[r2SCAN+rVV10] Cl₆KPb₂ (space group P4₂/mnm, #136): EFG tensor eigenvalue Vzz for K = -0.54 ×10²¹ V/m², EFG asymmetry (K) = 0.83, size of the K NMR quadrupolar coupling CQ = 0.785 MHz, highest ν_NQR(K) = 0.436 MHz, EFG tensor eigenvalue Vzz for Pb = 4.36 ×10²¹ V/m², EFG asymmetry (Pb) = 0.40